DFT results

[DFT-PBEsol] La2NP in #123 (remark: doubtful: it includes the strain energy of another functional's geometry): LaN–LaP mixing energy (Fm-3m endmembers as reference) = 281.2 meV/atom